CdKAs in Pnma, orthorhombic
functional: G0W0 from r2SCAN (with r2SCAN's spin-orbit coupling added)
minimum vertical band gap from one-shot GW with spin-orbit coupling: 0.28 eV
lowest direct bandgap relative to the fundamental bandgap (one-shot GW with spin-orbit interaction): 0.00 eV

Rb2TlSbO3 in P213
functional: G0W0 from r2SCAN (with r2SCAN's spin-orbit coupling added)
minimum vertical band gap from one-shot GW with spin-orbit coupling: 3.26 eV
lowest direct bandgap relative to the fundamental bandgap (one-shot GW with spin-orbit interaction): 0.00 eV

Sn₂TeI₂ in Pnma, orthorhombic
functional: G0W0 from r2SCAN (with r2SCAN's spin-orbit coupling added)
minimum vertical band gap from one-shot GW with spin-orbit coupling: 1.87 eV
lowest direct bandgap relative to the fundamental bandgap (one-shot GW with spin-orbit interaction): 0.08 eV

ZrGe₈Si₃Se₂₄ in P1, triclinic
functional: G0W0 from r2SCAN (with r2SCAN's spin-orbit coupling added)
minimum vertical band gap from one-shot GW with spin-orbit coupling: 2.47 eV
lowest direct bandgap relative to the fundamental bandgap (one-shot GW with spin-orbit interaction): 0.10 eV

GaAsO₄ in Pnma, orthorhombic
functional: G0W0 from r2SCAN (with r2SCAN's spin-orbit coupling added)
minimum vertical band gap from one-shot GW with spin-orbit coupling: 5.69 eV
lowest direct bandgap relative to the fundamental bandgap (one-shot GW with spin-orbit interaction): 0.15 eV

ZnSi₃C₂N₂ in P4̄m2, tetragonal
functional: G0W0 from r2SCAN (with r2SCAN's spin-orbit coupling added)
minimum vertical band gap from one-shot GW with spin-orbit coupling: 3.47 eV
lowest direct bandgap relative to the fundamental bandgap (one-shot GW with spin-orbit interaction): 0.14 eV

Cd₃SiO₅ in R3m, rhombohedral
functional: G0W0 from r2SCAN (with r2SCAN's spin-orbit coupling added)
minimum vertical band gap from one-shot GW with spin-orbit coupling: 2.09 eV
lowest direct bandgap relative to the fundamental bandgap (one-shot GW with spin-orbit interaction): 0.23 eV

SnPbP₄N₈ in Pc, monoclinic
functional: G0W0 from r2SCAN (with r2SCAN's spin-orbit coupling added)
minimum vertical band gap from one-shot GW with spin-orbit coupling: 4.04 eV
lowest direct bandgap relative to the fundamental bandgap (one-shot GW with spin-orbit interaction): 0.23 eV

AlGeSbO6 in P42nm
functional: G0W0 from r2SCAN (with r2SCAN's spin-orbit coupling added)
minimum vertical band gap from one-shot GW with spin-orbit coupling: 4.79 eV
lowest direct bandgap relative to the fundamental bandgap (one-shot GW with spin-orbit interaction): 0.00 eV

Ga₃LuBa₂O₈ in P4/mmm, tetragonal
functional: G0W0 from r2SCAN (with r2SCAN's spin-orbit coupling added)
minimum vertical band gap from one-shot GW with spin-orbit coupling: 3.07 eV
lowest direct bandgap relative to the fundamental bandgap (one-shot GW with spin-orbit interaction): 0.66 eV

CdBaTe₂ in I4/mcm, tetragonal
functional: G0W0 from r2SCAN (with r2SCAN's spin-orbit coupling added)
minimum vertical band gap from one-shot GW with spin-orbit coupling: 2.05 eV
lowest direct bandgap relative to the fundamental bandgap (one-shot GW with spin-orbit interaction): 0.17 eV

Zn₂SrAs₂ in P3̄m1, trigonal
functional: G0W0 from r2SCAN (with r2SCAN's spin-orbit coupling added)
minimum vertical band gap from one-shot GW with spin-orbit coupling: 1.19 eV
lowest direct bandgap relative to the fundamental bandgap (one-shot GW with spin-orbit interaction): 0.00 eV